barium platinum boride (BaPt4B4) (I4/m), (001) slab, d_slab = 5.3 Å by r2SCAN meta-GGA -> electron work function 4.1 eV